First-principles data

Compound & Symmetry & Case & Method & Result \\
\hline
TiMnSb & P4/nmm & (1 0 0)-oriented surface, 8.1 Å slab & PBEsol & avg. NN distance rNN 2.410 Å; distance between the top and bottom atomic planes of the slab 6.455 Å; min. internuclear distance 2.310 Å \\
ScPd5Ag2 & I4/mmm & (1 0 0)-oriented surface, 4.0 Å slab & r2SCAN & avg. NN distance rNN 2.679 Å; distance between the top and bottom atomic planes of the slab 2.062 Å; min. internuclear distance 2.592 Å \\
BaMgBiF & P4/nmm & (1 0 0)-oriented surface, 11.6 Å slab & HSE06 & avg. NN distance rNN 2.726 Å; distance between the top and bottom atomic planes of the slab 9.659 Å; min. internuclear distance 2.490 Å \\
Ge2Bi2S5 & P-3m1 & sheet, 2 layers & r2SCAN+rVV10 & avg. NN distance rNN 2.711 Å; vertical distance between the top and bottom atoms 28.57 Å; average spacing between neighboring layers 15.72 Å \\
SrSbAsO6 & P312 & (11-20)-oriented surface, 5.1 Å slab & HSE06 & avg. NN distance rNN 1.850 Å; distance between the top and bottom atomic planes of the slab 4.457 Å; min. internuclear distance 1.646 Å \\
Ti2Sn & I4/mmm & (0 0 1)-oriented surface, 4.5 Å slab & r2SCAN & avg. NN distance rNN 2.660 Å; distance between the top and bottom atomic planes of the slab 2.602 Å; min. internuclear distance 2.602 Å \\
V3Zn2N & P4132 & (001) surface, 9.7 Å film & r2SCAN & avg. NN distance rNN 2.104 Å; distance between the top and bottom atomic planes of the slab 8.941 Å; min. internuclear distance 1.801 Å \\
Ir2PdNi & R-3m & (11-20)-oriented surface, 6.7 Å slab & r2SCAN & avg. NN distance rNN 2.535 Å; distance between the top and bottom atomic planes of the slab 5.595 Å; min. internuclear distance 2.461 Å \\
Ti4MoIr5 & P4/mmm & (1 1 0)-oriented surface, 4.0 Å slab & r2SCAN & avg. NN distance rNN 2.574 Å; distance between the top and bottom atomic planes of the slab 2.319 Å; min. internuclear distance 2.448 Å \\
PtNi5 & P4/mmm & (1 1 0)-oriented surface, 3.6 Å slab & r2SCAN & avg. NN distance rNN 2.359 Å; distance between the top and bottom atomic planes of the slab 1.947 Å; min. internuclear distance 2.315 Å \\
Hf3Se & I-4 & (1 0 0)-oriented surface, 10.8 Å slab & PBEsol & avg. NN distance rNN 2.703 Å; distance between the top and bottom atomic planes of the slab 10.22 Å; min. internuclear distance 2.604 Å \\
ThS2 & Fm-3m & (111) surface, 11.4 Å film & HSE06 & avg. NN distance rNN 2.856 Å; distance between the top and bottom atomic planes of the slab 9.706 Å; min. internuclear distance 2.825 Å \\